r²SCAN gives La2Rh3Ir3B4 [P2/m] a real part of the relative permittivity at 633 nm of -1.0 and an Im(ε) at 633 nm of 21.

r²SCAN predicts that PdCuZn2 [P4/mmm] has a formation energy of -0.34 eV per atom.

r²SCAN predicts that Mn2HfB2 [I4/mmm, no. 139] has a log-log slope of magnetic moment versus volume of 2.22 and a K of 177 GPa.

r2SCAN+rVV10 gives BiSn3 [Immm, no. 71] a Bi 6p orbital occupancy per atom of 3.1 and a centroid of the occupied Bi 6p PDOS (E_F = 0) of -3.06 eV.